| Crystal | Space group | System | Method | Remark | Surface formation energy [J m-2] |
|---|---|---|---|---|---|
| (3-2-12) IrHg₃O₆ surface | R-3 | - | r²SCAN | - | 0.43 |
| (011) SmTl₂Cl₅ surface | Pnma | - | r2SCAN+rVV10 | - | 0.28 |
| (100) CsGe₂Br₅ surface | P1 | - | r2SCAN+rVV10 | - | 0.18 |
| Pd2Cu11Zn7 | Pmmm | (100) surface, another cut | r²SCAN | - | 1.32 |
| (11-1) V₅S₈ surface | C2/m | - | r²SCAN | - | 0.45 |
| (02-1) TiMnBi₂O₆ surface | P1 | - | r2SCAN+U | perhaps lowered by a distortion | 0.69 |
| GeP3 | R-3m | (10-14) surface | r2SCAN+D4 | - | 0.50 |
| CsLu4Ga3Sn2O15 | P3 | (0001) surface | r²SCAN | - | 0.20 |
| Zn3TiGe2N6 | Pna21 | (110) surface | r²SCAN | - | 1.88 |
| B3O2F5 | P21/c | (10-6) surface | r²SCAN | - | 0.10 |
| (10-11) CuBS₂ surface | R3c | - | r²SCAN | may be polar | 0.24 |
| (110) TiHf₂O₆ surface | P4₂/mnm | - | r2SCAN+U | - | 0.97 |
| CdGa2SnP4 | P-42m | (110) surface | r2SCAN+rVV10 | - | 0.89 |
| (11-1) Cd₄AsP₃ surface | P2₁ | - | r2SCAN+rVV10 | - | 0.75 |
| (100) Be₃Ca₂N₃F surface | Cmce | - | r²SCAN | may be polar | 2.08 |
| (121) Rb₃Te surface | Pnma | - | r²SCAN | - | 0.12 |
| (010) Cs₄Ba₃BiC₄O₁₂SeF₃ surface | Pmm2 | - | r2SCAN+rVV10 | - | 0.43 |
| (10-17) TiCd₂PbO₆ surface | R3 | - | r²SCAN | - | 0.88 |
| (0001) Ti₂CH₂ surface | P-3m1 | - | r2SCAN+D4 | - | 1.31 |
| (221) SnGe₃O₈ surface | Cmmm | - | r²SCAN | - | 1.30 |
| (31-2) PdNi₅S₄ surface | C2 | non-spin-polarized | r²SCAN | - | 0.82 |
| (100) BeZnSiTe₄ surface | I-4 | - | r²SCAN | - | 0.33 |
| PtBe4Al | P63mc | (0001) surface | r²SCAN | - | 1.29 |
| (100) HgCu₂SiTe₂S₂ surface | C2 | - | r²SCAN | - | 0.26 |